Simulation summary

formula & space group & system & functional & remark & result & experiment \\
\hline
CsNaZnS2 & - & (001) film, about 8 Å thick (on the ordered crystal's own axes) & PBEsol+D3(BJ) & - & ionization energy 4.4 eV & - \\
cesium lutetium telluride (CsLuTe$_{2}$) & R-3m & - & DFT (PBEsol) & - & elastic Debye temperature 168.5 K & - \\
Mg3PdIn & C2/m & - & DFT (PBEsol) & - & volume 20 Å³ per atom & - \\
LiSnS2 & R-3m & - & DFT (PBEsol) & - & density of states within about 0.2 eV of the Fermi level 0.334 states/eV per atom; mean Fermi velocity 5.305 10⁵ m/s & - \\
MgZrRuRh & F-43m & - & r2SCAN+D3(BJ)-ATM & - & computed band gap 0.0 eV & - \\
CoTeBr & C2/m & nanosheet, 5-layer-thick film & r2SCAN+rVV10 & - & ionization energy 5.4 eV & - \\
SnGe15 & Amm2 & - & hybrid DFT (HSE06) & - & computed widest gap near the Fermi level 0.503 eV; computed gap between filled and empty levels 0.503 eV & - \\
WSSe & Pm & nanosheet, 4-layer-thick film & DFT (LDA) & - & electron effective mass 0.45 electron masses & - \\
LuWO4Cl & P-1 & neutral Cl vacancy, 42-atom cell & DFT (PBEsol) & - & mean outward shift of the defect site's first shell of neighbours 0.134 Å; largest shift of a host atom 0.431 Å & - \\
TiAu2Zn2 & Cmcm & - & DFT (PBEsol) & - & formation energy -0.3 eV per atom & - \\
UAsS & P4/nmm & - & DFT (r2SCAN) & - & density of states within about 0.2 eV of the Fermi level 0.605 states/eV per atom; spin polarisation near the Fermi level 75.30 %; largest spin moment on one atom 2.509 μB & ordered moment = 1.14 μB (for U, neutron diffraction) \\
Zr$_{8}$C$_{4}$O & P-4m2 & neutral oxygen self-interstitial, periodic cell with 26 atoms & DFT (LDA) & - & density of states within about 0.4 eV of the Fermi level 0.515 states/eV per atom & - \\
magnesium cadmium selenide (MgCdSe$_{2}$) & Pmc2$_{1}$ & - & HSEsol & - & computed widest gap near the Fermi level 2.394 eV; computed gap between filled and empty levels 2.394 eV & - \\
Nb-Pt compound NbPt & - & (100)-oriented slab, roughly 9 Å in thickness, outermost Nb sites occupied by V & DFT (r2SCAN) & - & magnetic moment 0.6 μB per atom & - \\
vanadium nickel silicide (VNi$_{6}$Si) & P4/mmm & - & TM & doubtful: the average over energy may be far from the value at the Fermi level itself, and can even change the other way & density of states within about 0.4 eV of the Fermi level 0.846 states/eV per atom & - \\
La-Rh-Sn compound LaRhSn$_{2}$ & Cmcm & (100)-oriented surface, slab thickness = 6.8 Å & HSE12s & - & computed band gap 0.0 eV & - \\
Au2Ag3 & - & (100) film, about 10 Å thick, with Zn for the outermost Ag & hybrid DFT (HSE06) & - & density of states within about 0.2 eV of the Fermi level 0.298 states/eV per atom & - \\
palladium (Pd) & - & substitutional rhenium, 12.5% Re-doped & DFT (r2SCAN) & doubtful & net spin moment of the cell 1.781 μB & - \\
Sr$_{4}$CaB$_{3}$N$_{6}$ & Im-3m & nitrogen-site phosphorus, substituted fraction x = 1/12 & vdW-DF-cx & - & density of states within about 0.4 eV of the Fermi level 0.289 states/eV per atom & - \\
Rb$_{2}$Ag$_{2}$ZrSe$_{2}$Te$_{2}$ & C2 & neutral selenium-on-silver antisite defect (site 2 of 2), supercell size: 36 atoms, reference: pure elements & PET-OMat-S (machine-learned potential) & - & formation energy 1.1 eV & - \\
rock-salt nickel monoxide & - & nickel-site gold, 3.7% Au-doped & v2-sregTM & not the ground state; doubtful: the moment doesn't fit the electron count, so bands are partly filled on this k-mesh & net spin moment of the cell 50.65 μB; largest spin moment on one atom 1.663 μB & - \\
Pd-Pt-Al-In compound Pd$_{3}$Pt$_{3}$AlIn & C2/m & - & DFT (PBEsol) & - & longitudinal speed of sound in a polycrystal 4.580 km/s; transverse speed of sound in a polycrystal 2.184 km/s; elastic Debye temperature 295.9 K & - \\
potassium sodium iodide (K$_{3}$Na$_{2}$I$_{5}$) & Immm & - & HSE12s & - & electron effective mass 0.32 electron masses & - \\
Fe3Pd5 & P4/mmm & - & DFT (PBEsol) & - & lattice constant a 2.704 Å; lattice constant c 14.85 Å; density 10.70 g/cm³; mean distance to the nearest neighbour 2.613 Å; shortest distance between two atoms 2.607 Å & - \\